Simulation summary

Compound; Symmetry; Theory; Result
BaBi6V4O20; P-1; HSE06; "Young's modulus in HSE06 59 GPa; shear modulus 25 GPa; bulk modulus 32 GPa; shear modulus of the softest plane and direction 10.5 GPa; least Poisson's ratio over all directions -0.239"
Ti3Sn7O20; Cmmm; HSE06; "Young's modulus in HSE06 278 GPa; shear modulus 108 GPa; bulk modulus 221 GPa; Debye temperature 611.6 K"
Li3Ni4SbO8; I4/mmm; HSE06; "Young's modulus in HSE06 226 GPa; shear modulus in HSE06 90 GPa; bulk modulus in HSE06 156 GPa; acoustic impedance 39.73 MRayl"
Rb2MnSn3O8; R3m; HSE06; "Young's modulus in HSE06 62 GPa; shear modulus 23 GPa; bulk modulus 68 GPa; longitudinal sound speed 4.484 km/s"